First-principles data

crystal  space group  system  functional  remark  electron affinity χ [eV]  lab value
SrAuP  P2_13, cubic  (001)-oriented surface, 9.8 Å film  HLE16  -  3.81  -
Sr2CaP4  Fdd2, orthorhombic  (010)-oriented surface, 4.3 Å film  SCAN  -  1.63  -
scheelite-type LiBiF4  -  (101)-oriented surface, 9.6 Å film  r²SCAN+D4  -  1.56  -
ZrGe2O6  P-31m, trigonal  (10-11)-oriented surface, 12.4 Å film  DFT-PBEsol  -  3.92  -
InTe  R-3m, rhombohedral  two-dimensional (2D) nanosheet, 3 layers  rVV10  -  4.63  -
ZnAl4As4Se  R3m, rhombohedral  (11-20)-oriented surface, 8.0 Å film  rSCAN  -  4.12  -
Co2TeO3Cl2  P21/m  sheet, 2 layers  rVV10  -  6.27  -
FeSbSe  P2_1/c, monoclinic  (010)-oriented surface, 6.0 Å film  HISS  -  4.39  -
SnAt2  P63mc  sheet, 2 layers  hybrid DFT (HSE06)  -  3.79  -
BaTiO3  C2/c, monoclinic  (001)-oriented surface, 11.9 Å film  hybrid DFT (HSE06)  -  1.14  BaTiO3 (P4mm): electron affinity = 3.82 eV
SbSeCl  R-3m  sheet, 5 layers  TASK  doubtful  4.74  -
TlPO3  P2_1/c, monoclinic  (001)-oriented surface, 12.1 Å film  N12  -  2.23  -
Sn2S3  -  neutral Sn vacancy (6-fold site) in a sheet, 30-atom cell  hybrid DFT (HSE06)  doubtful  4.21  -
Ca4ZnO5  I4, tetragonal  (100)-oriented surface, 11.0 Å film  DFT (r2SCAN)  -  1.24  -
YNiF5  C2/c, monoclinic  (110)-oriented surface, 10.1 Å film  hybrid DFT (HSE06)  not the ground state  3.96  -
ScAgF4  P2_1/c, monoclinic  (010)-oriented surface, 10.3 Å film  HISS  -  3.28  -